low-density a-InGaZnO4 (ρ = 5.24 g/cm³), O atom (bonded to 2 In and 1 Ga; 3.87 Å from the defect) at an O vacancy (charge +2; the missing O was bonded to 2 In and 2 Zn; nearest metals In at 2.4 Å, Zn at 2.4 Å, Zn at 2.5 Å, In at 2.7 Å and Ga at 3.4 Å)
functional: HSE06 on r²SCAN geometries
remark: such values missed their lab check; a learned potential made the glass
nuclear quadrupole coupling constant C_Q of ¹⁷O: 3.10 MHz

amorphous In-Zn oxide (In:Zn = 1:3), O atom (bonded to 4 Zn at 1.91 to 2.05 Å), defect-free, quenched sample 4
functional: LAK on r²SCAN geometries
remark: such values missed their lab check; a learned potential made the glass; the sign means little, as η is near 1
nuclear quadrupole coupling constant C_Q of ¹⁷O: 2.56 MHz

amorphous In-Ga-Zn-O (In:Ga:Zn = 1:3:2), O atom (bonded to 1 In, 1 Ga and 1 Zn at 1.83 to 2.09 Å), quenched structure 3, no defects
functional: HSE06 on r²SCAN geometries
remark: such values missed their lab check; a learned potential made the glass
nuclear quadrupole coupling constant C_Q of ¹⁷O: 5.47 MHz

amorphous In-Ga-Zn-O (In:Ga:Zn = 1:3:6), O atom (bonded to 3 Ga and 1 Zn at 1.83 to 2.11 Å), quenched structure 2, no defects
functional: r2SCAN meta-GGA
remark: such values missed their lab check; a learned potential made the glass
nuclear quadrupole coupling constant C_Q of ¹⁷O: 2.76 MHz
electric field gradient asymmetry parameter: 0.52

amorphous In-Ga-Zn-O (In:Ga:Zn = 3:1:2), O atom (bonded to 3 In and 1 Zn at 2.02 to 2.26 Å) (the 2nd highest in coupling of 3 such), quenched structure 4, no defects
functional: r²SCAN with semicore states
remark: such values missed their lab check; a learned potential made the glass
nuclear quadrupole coupling constant C_Q of ¹⁷O: 1.17 MHz

amorphous In2O3, O atom (bonded to 4 In; 3.63 Å from the defect) at interstitial H (charge -1; as a hydroxyl; nearest metals In at 2.6 Å, In at 2.7 Å, In at 3.0 Å, In at 3.1 Å and In at 3.2 Å)
functional: LAK on r²SCAN geometries
remark: such values missed their lab check; a learned potential made the glass; it may ionize in a larger cell; metals trap two of the electrons, and in HSE06 such forms are almost never as stable as charge +1; includes a lasting rearrangement of the glass
nuclear quadrupole coupling constant C_Q of ¹⁷O: -1.33 MHz

amorphous In-Ga-Zn-O (In:Ga:Zn = 2:2:1), O atom (bonded to 1 In and 2 Ga; 2.22 Å from the defect) at interstitial H (charge -1; as a hydroxyl; nearest metals Ga at 2.7 Å, In at 2.7 Å, In at 2.8 Å, In at 2.9 Å and In at 3.1 Å)
functional: HSE06 on r²SCAN geometries
remark: such values missed their lab check; a learned potential made the glass; metals trap two of the electrons, and in HSE06 such forms are almost never as stable as charge +1
nuclear quadrupole coupling constant C_Q of ¹⁷O: 5.39 MHz

amorphous In-Ga-Zn-O (In:Ga:Zn = 4:2:3), O atom (bonded to 1 In and 2 Ga; 2.75 Å from the defect) at interstitial H (charge -1; as a hydroxyl; nearest metals Ga at 2.2 Å, Zn at 2.2 Å, Ga at 2.5 Å, Zn at 2.6 Å and In at 3.1 Å)
functional: LAK on r²SCAN geometries
remark: such values missed their lab check; a learned potential made the glass; metals trap two of the electrons, and in HSE06 such forms are almost never as stable as charge +1; includes a lasting rearrangement of the glass
nuclear quadrupole coupling constant C_Q of ¹⁷O: 3.97 MHz

amorphous In-Ga-Zn-O (In:Ga:Zn = 2:1:1), O atom (bonded to 2 In, 1 Ga and 1 Zn; 3.95 Å from the defect) at interstitial H (charge -1; as a hydroxyl; nearest metals Zn at 2.4 Å, Ga at 2.9 Å, In at 2.9 Å, In at 2.9 Å and In at 3.0 Å)
functional: HSE06 on r²SCAN geometries
remark: such values missed their lab check; a learned potential made the glass; it may ionize in a larger cell; metals trap two of the electrons, and in HSE06 such forms are almost never as stable as charge +1; the sign means little, as η is near 1
nuclear quadrupole coupling constant C_Q of ¹⁷O: 2.22 MHz

amorphous In-Ga-Zn-O (In:Ga:Zn = 1:2:1), O atom (bonded to 1 In and 2 Ga; 3.73 Å from the defect) at interstitial H (charge -1; as H on metal; nearest metals In at 1.8 Å, In at 2.6 Å, In at 3.2 Å, In at 3.4 Å and Ga at 3.4 Å)
functional: r2SCAN meta-GGA
remark: such values missed their lab check; a learned potential made the glass; usually not the lowest form at this charge
nuclear quadrupole coupling constant C_Q of ¹⁷O: 5.91 MHz
electric field gradient asymmetry parameter: 0.07

amorphous In-Ga-Zn-O (In:Ga:Zn = 1:1:2), O atom (bonded to 1 In, 1 Ga and 1 Zn; 3.12 Å from the defect) at interstitial H (charge +1; as a hydroxyl; nearest metals Zn at 2.3 Å, Ga at 2.4 Å, Ga at 2.7 Å, Zn at 2.9 Å and Zn at 3.1 Å)
functional: r2SCAN meta-GGA
remark: such values missed their lab check; a learned potential made the glass; includes a lasting rearrangement of the glass
nuclear quadrupole coupling constant C_Q of ¹⁷O: 4.18 MHz
electric field gradient asymmetry parameter: 0.71

a-InGaO (In:Ga = 2:1), O atom (bonded to 3 In and 1 Ga; 3.58 Å from the defect) at interstitial H (charge -1; as a hydroxyl; nearest metals Ga at 2.4 Å, In at 2.6 Å, In at 2.6 Å, Ga at 2.8 Å and In at 2.9 Å)
functional: r2SCAN meta-GGA
remark: such values missed their lab check; a learned potential made the glass; metals trap two of the electrons, and in HSE06 such forms are almost never as stable as charge +1
nuclear quadrupole coupling constant C_Q of ¹⁷O: -2.81 MHz
electric field gradient asymmetry parameter: 0.82

amorphous In-Ga-Zn-O (In:Ga:Zn = 2:3:1), O atom (bonded to 1 In and 2 Ga at 1.84 to 2.16 Å), quenched structure 2, no defects
functional: r²SCAN with semicore states
remark: such values missed their lab check; a learned potential made the glass
nuclear quadrupole coupling constant C_Q of ¹⁷O: 6.36 MHz

a-InGaO (In:Ga = 1:2), O atom (bonded to 1 In and 2 Ga; 2.98 Å from the defect) at an O vacancy holding one H (charge +1; as H on metal; the missing O was bonded to 1 In and 2 Ga; nearest metals Ga at 1.9 Å, Ga at 2.0 Å, In at 2.3 Å, In at 3.3 Å and Ga at 3.5 Å)
functional: r2SCAN meta-GGA
remark: such values missed their lab check; a learned potential made the glass
nuclear quadrupole coupling constant C_Q of ¹⁷O: 4.39 MHz
electric field gradient asymmetry parameter: 0.76

a-GaZnO (Ga:Zn = 1:1), O atom (bonded to 2 Ga and 1 Zn; to 1 Ga and 2 Zn without the defect; 1.85 Å from the defect) at an O vacancy (charge 0; the missing O was bonded to 2 Ga and 1 Zn; nearest metals Ga at 1.4 Å, Zn at 1.8 Å, Ga at 2.1 Å, Ga at 3.3 Å and Zn at 3.3 Å)
functional: LAK on r²SCAN geometries
remark: such values missed their lab check; a learned potential made the glass
nuclear quadrupole coupling constant C_Q of ¹⁷O: 3.72 MHz

a-InGaO (In:Ga = 1:5), O atom (bonded to 3 Ga; 3.38 Å from the defect) at an O vacancy (charge +2; the missing O was bonded to 1 In and 2 Ga; nearest metals Ga at 2.0 Å, In at 2.4 Å, Ga at 2.5 Å, Ga at 3.4 Å and Ga at 3.7 Å)
functional: HSE06 on r²SCAN geometries
remark: such values missed their lab check; a learned potential made the glass; the structure isn't a minimum in HSE06; includes a lasting rearrangement of the glass
nuclear quadrupole coupling constant C_Q of ¹⁷O: 6.04 MHz

amorphous In-Ga-Zn-O (In:Ga:Zn = 3:1:1), O atom (bonded to 2 In and 1 Ga at 1.83 to 2.12 Å), quenched structure 2, no defects
functional: LAK on r²SCAN geometries
remark: such values missed their lab check; a learned potential made the glass
nuclear quadrupole coupling constant C_Q of ¹⁷O: 5.34 MHz

a-InZnO (In:Zn = 1:5), O atom (bonded to 1 In and 3 Zn; 3.31 Å from the defect) at an O vacancy holding two H (charge +2; as one H on metal and a hydroxyl; the missing O was bonded to 3 In; nearest metals In at 2.1 Å, In at 2.2 Å, In at 2.9 Å, Zn at 3.5 Å and In at 3.6 Å)
functional: LAK on r²SCAN geometries
remark: such values missed their lab check; a learned potential made the glass
nuclear quadrupole coupling constant C_Q of ¹⁷O: 3.35 MHz

a-InZnO (In:Zn = 1:2), O atom (bonded to 4 Zn; 3.54 Å from the defect) at an O vacancy holding one H (charge -1; as H on metal; the missing O was bonded to 2 In and 2 Zn; nearest metals Zn at 1.9 Å, Zn at 2.0 Å, In at 2.2 Å, In at 2.4 Å and Zn at 3.3 Å)
functional: LAK on r²SCAN geometries
remark: such values missed their lab check; a learned potential made the glass; it may ionize in a larger cell; metals trap two of the electrons, and in HSE06 such forms are almost never as stable as charge +1
nuclear quadrupole coupling constant C_Q of ¹⁷O: 1.54 MHz

a-InGaO (In:Ga = 1:1), O atom (bonded to 1 In and 2 Ga; to 2 In and 2 Ga without the defect; 3.99 Å from the defect) at interstitial H (charge +1; as a hydroxyl; nearest metals Ga at 2.5 Å, Ga at 2.7 Å, In at 2.7 Å, In at 2.7 Å and Ga at 2.8 Å)
functional: HSE06 on r²SCAN geometries
remark: such values missed their lab check; a learned potential made the glass
nuclear quadrupole coupling constant C_Q of ¹⁷O: 5.40 MHz

amorphous Ga2O3, O atom (bonded to 3 Ga at 1.87 to 1.89 Å), quenched structure 3, no defects
functional: LAK on r²SCAN geometries
remark: such values missed their lab check; a learned potential made the glass
nuclear quadrupole coupling constant C_Q of ¹⁷O: 5.83 MHz